Computed values

Task: estimate the r²SCAN+rVV10 result for (001)-oriented polar orthorhombic Hf0.5Zr0.5O2 (space group Pca2_1) between short-circuited tantalum-terminated TaN(111) electrodes (8 cation planes thick, ordered alloy, rock-salt TaN strained to fit the film, abrupt single-domain model, polarization counted from cubic fluorite, with 1/2 N added for each outermost cation at its top interface, polarized away from the top interface, planes counted from the interface that the polarization points away from) (remark: not checked against measurements; an electrode reconstructed).
Answer: out-of-plane polar cation–anion displacement in cation layer 2 0.30 Å, out-of-plane polar cation–anion displacement in cation layer 3 0.32 Å, out-of-plane polar cation–anion displacement in cation layer 4 0.32 Å, out-of-plane polar cation–anion displacement in cation layer 5 0.32 Å, out-of-plane polar cation–anion displacement in cation layer 6 0.33 Å and out-of-plane polar cation–anion displacement in cation layer 7 0.32 Å

Task: estimate the r²SCAN+rVV10 result for the short-circuited W(110)/Pca2_1-HfO2(001)/W(110) heterostructure (8 cation planes thick, bcc W strained to fit the film, abrupt single-domain model, polarization counted from cubic fluorite, with 1/2 H added for each outermost cation at its top interface, polarized toward the top interface, planes counted from the interface that the polarization points away from) (remark: not checked against measurements).
Answer: out-of-plane polar cation–anion displacement in cation layer 2 0.28 Å, out-of-plane polar cation–anion displacement in cation layer 3 0.30 Å, out-of-plane polar cation–anion displacement in cation layer 4 0.30 Å, out-of-plane polar cation–anion displacement in cation layer 5 0.30 Å, out-of-plane polar cation–anion displacement in cation layer 6 0.30 Å and out-of-plane polar cation–anion displacement in cation layer 7 0.31 Å

Q: What does r²SCAN+rVV10 give for the short-circuited W(110)/Pca2_1-ZrO2(001)/W(110) heterostructure (8 cation planes thick, bcc W strained to fit the film, abrupt single-domain model, polarization counted from cubic fluorite, with 1/2 F added for each outermost cation at its top interface, polarized toward the top interface, planes counted from the interface that the polarization points away from) (remark: not checked against measurements)?
A: The out-of-plane polar cation–anion displacement in cation layer 2 is 0.27 Å, the out-of-plane polar cation–anion displacement in cation layer 3 is 0.29 Å, the out-of-plane polar cation–anion displacement in cation layer 4 is 0.30 Å, the out-of-plane polar cation–anion displacement in cation layer 5 is 0.30 Å, the out-of-plane polar cation–anion displacement in cation layer 6 is 0.30 Å and the out-of-plane polar cation–anion displacement in cation layer 7 is 0.30 Å.